compound; symmetry; case; method; result
Sb3N5; Cmcm, #63; (0 0 1) face, 5.2 Å film; SevenNet-l3i5 (machine-learned potential); E_surf 1.51 J/m²
SrCaF4; P4/mmm; (101) surface, 12.9 Å film; PBEsol; E_vac − E_VBM 7.78 eV
CoNi3Si8; Cmmm, #65; neutral Ni vacancy (V_Ni) (site 1 of 2), 24-atom cell, from the pure elements; PBE; formation energy E_f 2.59 eV
CdS; R3m, #160; substitutional In on the Cd site (In_Cd), under -0.75% of biaxial strain in the (111) plane, 1 in 16; PBEsol; substitutional energy 0.77 eV
In2GaNAs2; Imm2, #44; (1 0 0) face, 7.8 Å film; WC; conduction band minimum below the vacuum level 4.14 eV
TiCoCuAl; Pmm2; (110) surface, 8.7 Å film; EAM (force field); E_surf 1.36 J/m²
PdNiSi2; P21/m, #11; (0 1 0) face, 5.1 Å film; PBE; electron work function 4.53 eV
InAl2AsSb2; Cm, #8; -; revTPSS; calculated VBM–CBM gap 0.74 eV